Calculated properties

- bare C54-TiSi2(001), surface Si atom (bonded to 4 Ti and 2 Si, and to Al of the adsorbate; 0.1 Å below the adsorbate-free surface's top heavy atom) beside intact adsorbed AlMe2Cl, coverage 0.64 per nm²: RPBE ΔSCF on r2SCAN+rVV10 geometries (remark: its lab check passed, but had no case like this; the thin slab distorts; the surface is metastable, as it has a lower form; at best metastable, as a reacted form is lower) EB(Si 2p3/2) (EF = 0, calibrated to one experimental line) 99.01 eV, EB(Si 2p3/2) − EB(substrate Si 2p3/2) -0.06 eV
- clean Si-Co-Si trilayer-terminated CoSi2(111), surface Si atom (bonded to H, 3 Co and 3 Si, and to Si of the adsorbate; 0.1 Å below the adsorbate-free surface's top heavy atom) beside reacted SiHCl3 (split into Cl2Si (on Co and Si), H (on Si) and Cl (on Co and Si)), areal coverage of 0.91 per square nanometer: PBEsol ΔSCF on r2SCAN+rVV10 geometries (remark: its lab check passed, but had no case like this; other products may be lower) EB(Si 2p3/2) (EF = 0, calibrated to one experimental line) 99.60 eV, EB(Si 2p3/2) − EB(substrate Si 2p3/2) 0.02 eV
- clean β-Si3N4(0001) surface, surface Si atom (bonded to 3 N, and to O of the adsorbate; 0.2 Å below the adsorbate-free surface's top heavy atom) beside intact adsorbed acetic acid, areal coverage of 0.67 per square nanometer: PBEsol ΔSCF on r2SCAN+rVV10 geometries (remark: its lab check passed, but had no case like this; the surface is metastable, as it has a lower form; at best metastable, as a reacted form is lower) binding energy Eb of the silicon 2p3/2 level with respect to the vacuum level of the surface without adsorbates (calibrated to one measured line) 106.50 eV, EB(Si 2p3/2) − EB(substrate Si 2p3/2) -0.22 eV
- (2×1)-reconstructed Si(100) surface with each dimer atom capped by one F, surface Si atom (bonded to 3 Si, and to C of the adsorbate; 1.4 Å below the adsorbate-free surface's top heavy atom) beside reacted AlMe2Cl (split into CH3AlClF (with F from the slab, on F) and CH3 (on Si)), areal coverage of 0.85 per square nanometer: r2SCAN ΔSCF on r2SCAN+rVV10 geometries (remark: its lab check passed, but had no case like this; other products may be lower) binding energy Eb of the silicon 2p3/2 level with respect to the vacuum level of the surface without adsorbates (calibrated to one measured line) 105.68 eV, EB(Si 2p3/2) − EB(substrate Si 2p3/2) 0.14 eV, Si 2p3/2 BE shift from the substrate line (initial-state part only) -0.14 eV, relaxation contribution to the Si 2p3/2 chemical shift with respect to the substrate peak 0.28 eV
- Si0.5Ge0.5(100) with OH and H coadsorbed at the Si and Ge sites, respectively, of every dimer, on alternate sides of the row, surface Si atom (bonded to O and 2 Ge, and to O of the adsorbate; 1.2 Å below the adsorbate-free surface's top heavy atom) beside reacted O3 (split into 3 × O (on Si)), areal coverage of 0.82 per square nanometer: PBEsol ΔSCF on r2SCAN+rVV10 geometries (remark: one random arrangement of the alloy; other products may be lower) binding energy Eb of the silicon 2p3/2 level with respect to the vacuum level of the surface without adsorbates (calibrated to one measured line) 105.28 eV, EB(Si 2p3/2) − EB(substrate Si 2p3/2) 1.52 eV
- α-cristobalite SiO2(101) with 4.9 single silanols per nm², surface Si atom (bonded to 3 O, and to C of the adsorbate; 1.7 Å below the adsorbate-free surface's top heavy atom) beside reacted GaMe (split into GaHO (with OH from the slab, with no bond to the surface) and CH3 (on Si)), coverage 0.61 per nm²: HSE06 ΔSCF on r2SCAN+rVV10 geometries (remark: its lab check passed, but had no case like this; other products may be lower) binding energy Eb of the silicon 2p3/2 level with respect to the vacuum level of the surface without adsorbates (calibrated to one measured line) 107.93 eV, EB(Si 2p3/2) − EB(substrate Si 2p3/2) -0.76 eV
- pristine (0001) facet of α-phase Al2O3, Si atom (bonded to 3 H and N) of intact adsorbed SiH3(NiPr2), areal coverage of 0.73 per square nanometer: PBEsol ΔSCF on r2SCAN+rVV10 geometries (remark: its lab check passed, but had no case like this; at best metastable, as a reacted form is lower) binding energy Eb of the silicon 2p3/2 level with respect to the vacuum level of the surface without adsorbates (calibrated to one measured line) 106.32 eV
- clean (010) face of orthorhombic NiSi (Pnma, shortest axis b), surface Si atom (bonded to H, 4 Ni and Si; 0.1 Å above the adsorbate-free surface's top heavy atom) beside reacted HBr (split into Br (on Si) and H (on Si)), areal coverage of 0.89 per square nanometer: RPBE ΔSCF on r2SCAN+rVV10 geometries (remark: its lab check passed, but had no case like this; the thin slab distorts; the surface is metastable, as it has a lower form; other products may be lower) EB(Si 2p3/2) (EF = 0, calibrated to one experimental line) 99.23 eV, EB(Si 2p3/2) − EB(substrate Si 2p3/2) -0.45 eV
- hydroxylated (001) surface of anatase TiO2 with 4.7 terminal OH groups per nm², Si atom (in C5H16NSi, which has no bond to the surface; bonded to 3 C and N) of reacted SiMe3(NMe2) (turned into C5H16NSi (with H from the slab, with no bond to the surface)), areal coverage of 0.78 per square nanometer: PBEsol ΔSCF on r2SCAN+rVV10 geometries (remark: its lab check passed, but had no case like this; the real surface's full reconstruction is left out; other products may be lower) binding energy Eb of the silicon 2p3/2 level with respect to the vacuum level of the surface without adsorbates (calibrated to one measured line) 107.28 eV
- clean a-InGaZnO4 slab, Si atom (bonded to H and 3 N, and to O of the surface) of intact adsorbed SiH(NMe2)3, areal coverage of 0.86 per square nanometer: HSE06 ΔSCF on r2SCAN+rVV10 geometries (remark: its lab check passed, but had no case like this; one small patch, and a learned potential made the glass; at best metastable, as a reacted form is lower; a bond of the surface opens) binding energy Eb of the silicon 2p3/2 level with respect to the vacuum level of the surface without adsorbates (calibrated to one measured line) 107.13 eV
- Ir(111) with one fcc-bound O atom per four top-layer Ir atoms (2×2 periodicity), Si atom (bonded to 4 Cl) of intact adsorbed SiCl4, areal coverage of 0.98 per square nanometer: PBEsol ΔSCF on r2SCAN+rVV10 geometries (remark: its lab check passed, but had no case like this; at best metastable, as a reacted form is lower) EB(Si 2p3/2) (EF = 0, calibrated to one experimental line) 102.96 eV